Computed values

With hybrid DFT (HSE06), we obtain for a statistically disordered mixed crystal of CuGa<sub>0.125</sub>B<sub>0.875</sub>S<sub>2</sub> (space group I-42d) a computed bowing parameter b of the energy gap of 0.07 eV.
With hybrid DFT (HSE06), we obtain for a statistically disordered mixed crystal of CdGe<sub>0.75</sub>Si<sub>0.25</sub>P<sub>2</sub> (space group I-42d) a computed bowing parameter b of the energy gap of 0.31 eV.
With hybrid DFT (HSE06), we obtain for a statistically disordered mixed crystal of MgGe<sub>0.625</sub>Si<sub>0.375</sub>As<sub>2</sub> (space group I-42d) a computed bowing parameter b of the energy gap of 0.27 eV.